{"formula": "N2 Nb5", "sg": "P2_1, no. 4", "xc": "DFT-r2SCAN", "magnetic moment per atom [μB/atom]": 0.00}
{"formula": "As2 Sn1 V1", "sg": "P2_1/m, no. 11", "xc": "r2SCAN+rVV10", "magnetic moment per atom [μB/atom]": 0.00}